Calculated properties

## α-In2Se3-type monolayer of In2S3 at the transition state of uniform reversal with its dipole like the polar form's, the polar form is taken with its fourfold metal below and sixfold above, in an applied vertical field D/ε0, positive upward, atoms held fixed
r2SCAN+rVV10 results
remark: not checked against measurements
E(-2 V/nm) − E_polar(-2 V/nm): 30.08 meV per 5-atom cell
E(-1 V/nm) − E_polar(-1 V/nm): 27.30 meV per 5-atom cell
E(-0.4 V/nm) − E_polar(-0.4 V/nm): 25.67 meV per 5-atom cell
E(0 V/nm) − E_polar(0 V/nm): 24.60 meV per 5-atom cell
E(0.4 V/nm) − E_polar(0.4 V/nm): 23.54 meV per 5-atom cell
E(1 V/nm) − E_polar(1 V/nm): 21.97 meV per 5-atom cell

## α-In2Se3-type monolayer of Ga2S3 at the transition state of uniform reversal with its dipole opposite to the polar form's, the polar form is taken with its fourfold metal below and sixfold above, in an applied vertical field D/ε0, positive upward, atoms held fixed
r2SCAN+rVV10 results
remark: not checked against measurements
E(-2 V/nm) − E_polar(-2 V/nm): 115.38 meV per 5-atom cell
E(-1 V/nm) − E_polar(-1 V/nm): 103.86 meV per 5-atom cell
E(-0.4 V/nm) − E_polar(-0.4 V/nm): 96.94 meV per 5-atom cell
E(0 V/nm) − E_polar(0 V/nm): 92.32 meV per 5-atom cell
E(0.4 V/nm) − E_polar(0.4 V/nm): 87.69 meV per 5-atom cell
E(1 V/nm) − E_polar(1 V/nm): 80.75 meV per 5-atom cell

## α-In2Se3-type monolayer of In2Se3 at the transition state of uniform reversal with its dipole like the polar form's, the polar form is taken with its fourfold metal below and sixfold above, in an applied vertical field D/ε0, positive upward, atoms held fixed
r2SCAN+rVV10 results
remark: not checked against measurements
E(-2 V/nm) − E_polar(-2 V/nm): 42.39 meV per 5-atom cell
E(-1 V/nm) − E_polar(-1 V/nm): 39.21 meV per 5-atom cell
E(-0.4 V/nm) − E_polar(-0.4 V/nm): 37.35 meV per 5-atom cell
E(0 V/nm) − E_polar(0 V/nm): 36.13 meV per 5-atom cell
E(0.4 V/nm) − E_polar(0.4 V/nm): 34.93 meV per 5-atom cell
E(1 V/nm) − E_polar(1 V/nm): 33.16 meV per 5-atom cell